First-principles data

RPBE predicts that CuGeTi(112) (#139) (slab: large) has an adsorption energy of OH by RPBE of -0.65 eV.

RPBE predicts that BrSbY2Zn(0001) (#166) (slab: large) has an adsorption energy of OH by RPBE of -0.83 eV, an adsorption energy of OOH by RPBE of 3.25 eV and an adsorption energy of OH less that of OOH by RPBE of -4.08 eV.

RPBE gives ilmenite BiNaO3(0001) (#148) (remark: relaxed again to a volume 10% larger than its try's) an adsorption energy of OH by RPBE of 2.56 eV.

RPBE predicts that the (111) surface of Bi2Rh2O7 (Fd-3m) (slab: large) has an adsorption energy of OH by RPBE of 0.44 eV, an adsorption energy of OOH by RPBE of 3.42 eV and an adsorption energy of OH less that of OOH by RPBE of -2.98 eV.

RPBE predicts that Pt2Si (I4/mmm) (slab: large) (remark: −1.22 eV on another face) has an adsorption energy of OH by RPBE of -0.16 eV.

RPBE predicts that BNi2(211) (#140) (slab: large) has an adsorption energy of OH by RPBE of -0.39 eV.

RPBE predicts that Cs3Pt2Se4(110) (#15) (slab: large) (remark: relaxed again into space group Cmcm, with a volume 16% larger than its try's) has an adsorption energy of OH by RPBE of 0.75 eV, an adsorption energy of OOH by RPBE of 3.83 eV and an adsorption energy of OH less that of OOH by RPBE of -3.08 eV.

RPBE gives the (001) surface of PtRhSbTe3 (P21) (slab: large) an adsorption energy of OH by RPBE of 0.91 eV, an adsorption energy of OOH by RPBE of 4.07 eV and an adsorption energy of OH less that of OOH by RPBE of -3.17 eV.